Simulation summary

## lead cadmium mercury selenide (PbCd$_{2}$HgSe$_{4}$) (space group I$\bar{4}$2m, No. 121)
DFT (PBEsol) results
aggregate shear-wave velocity V$_{S}$: 0.946 km/s
Θ$_{D}$ (elastic): 102.2 K